First-principles data

* CuI, sheet, bilayer, 0° twist, I atop I: PBEsol+D3(BJ)+SOC ionization energy 4.42 eV
* InSe, sheet, 180°-twisted bilayer, Se-on-Se stacking: r²SCAN ionization energy 6.02 eV
* BiSbSe3, sheet, two layers, turned 180°, Se over a deeper Se: rev-vdW-DF2 (remark: doubtful) ionization energy 5.60 eV
* InGaSeTe, sheet, two layers, parallel, Se over Te: DFT-LDA (remark: doubtful) ionization energy 4.69 eV